AlN, hafnium-zirconium pair (Hf_Al–Zr_Al), charge +1, spin 1/2, about C1 symmetry, nucleus: Al with 4 N at 1.87 to 1.91 Å, 3.09 Å from the atom with the most spin by DFT-HSE06 (remark: the isotropic part lacks core polarization) -> ²⁷Al Fermi contact coupling A_iso -6.34 MHz, ²⁷Al anisotropic hyperfine constant b (A∥ = a + 2b) 3.34 MHz
Rh(CH2CHCH2)3 adsorbed on Rh(111) already carrying 3.8 I adatoms per square nanometre, A = 1.57 nm² by optB88-vdW//rev-vdW-DF2 (remark: the same calculation in rev-vdW-DF2 missed its lab check on clean surfaces; it may split as it lands; it binds differently on the clean surface) -> change in adsorbate binding energy from the clean surface (positive = weakened, negative = strengthened) 0.55 eV